Calculated properties

Q: What does DFT-HSE06 give for La_Hf at the (110) twin boundary in monoclinic HfO2 (in charge state -1, with 1.15 nm² of boundary area per solute atom) (remark: not checked against measurements; no finite-size charge correction)?
A: The segregation energy at the most stable site, relative to a substitutional site in bulk HfO2 (negative = favorable segregation) is -0.81 eV.

Q: What does binary-encounter-Bethe (BEB) theory on G0W0 levels//ωB97X-D3(BJ) give for gaseous LaEt3 (name: triethyllanthanum) (remark: not checked against measurements)?
A: The maximum total ionisation cross section by electron impact is 26.7 Å² and the energy of the electron-impact ionisation cross-section maximum is 66 eV.

Q: What does r2SCAN on HSE06 geometries give for the (O(P)–O(P)) defect complex in InP (charge +1, spin 1/2, about Cs symmetry, nucleus: P with 4 In at 2.56 Å, 6.53 Å from the atom with the most spin, mean of 2 alike) (remark: this charge is never the stable one)?
A: The net unpaired spin inside the atomic Voronoi polyhedron is 0.013 electrons.

Q: What does PBEsol on r2SCAN+rVV10 geometries give for a shorted capacitor of tetragonal (P4mm) BaTiO3 (001) between Pt(001) electrodes (17 cation planes thick, ending in BaO, fcc Pt strained to fit the film, abrupt single-domain model, with La in place of all the outermost cations at its top interface, polarized away from the top interface) (remark: not checked against measurements)?
A: The top-contact Schottky barrier for electrons minus that of the stoichiometric contact is 0.39 eV.

Task: estimate the DFT-r2SCAN result for an In atom (neighbours O at 2.09, 2.13, 2.16 and 2.45 Å; H at 1.74 Å; nearest metal Zn at 3.29 Å; 1.74 Å from the defect) at interstitial H (charge -1; as H on metal; nearest metals In at 1.7 Å, Zn at 2.7 Å, Zn at 2.9 Å, Ga at 3.3 Å and Ga at 3.8 Å) in amorphous phase of In-Ga-Zn-O with 2:3:1 cation stoichiometry (remark: not checked against measurements; a learned potential made the glass; usually not the lowest form at this charge; includes a lasting rearrangement of the glass; without the cell's charged background, about 0.2 eV higher per unit of positive charge; with the core hole its sign may differ).
Answer: initial-state contribution to the In 1s binding energy shift from the average over In atoms in the defect-free film -0.09 eV and initial-state indium 1s core-electron binding energy minus that of the same atom without the defect -0.26 eV

Q: What does B3LYP-D4/C-PCM give for the fifth intermediate in the aqueous cleavage of the Si-N bond of Si(NHSiH3)F2-NHSiH3 (a cluster model of silicon nitride) by HF with HCl (3 further explicit waters, etchant at 1 mol/L, its parts already together, associative path; at this point: adduct)?
A: The length of the Si–N bond to the leaving group is 1.952 Å, the interatomic distance between Si and O in the new bond is 1.752 Å and the angle of the new bond relative to the bond to the leaving group is 90 °.

Q: What does B3LYP-D4/C-PCM give for the intermediate in the aqueous cleavage of the Si-C bond of Si(CH3)(OH)2-CH3 (a cluster model of a low-k organosilicate) by OH⁻ (3 further explicit waters, etchant at 1 mol/L, associative path; at this point: adduct)?
A: The length of the Si–C bond to the leaving group is 1.895 Å.

Q: What does DFT-HSE06 give for the point defect Cd(Ga) in GaN (charge 0, spin 1/2, about Cs symmetry, nucleus: Ga with 4 N at 1.93 to 1.94 Å, 1.94 Å from the atom with the most spin, mean of 2 alike)?
A: The ⁶⁹Ga nuclear quadrupole coupling eQV_zz/h is 11.9 MHz, the η is 0.27, the net unpaired spin inside the atomic Voronoi polyhedron is -0.006 electrons, the spin-up minus spin-down s occupation in the atom's PAW sphere is -0.005 electrons, the local p-channel spin population (PAW-sphere projection) is -0.009 electrons and the integrated d spin density inside the atomic PAW sphere is 0.009 electrons.